Computed values

Formula & Symmetry & Method & Theoretical VBM–CBM gap [eV] \\
\hline
LuSF & Cmcm & HSE & 3.43 \\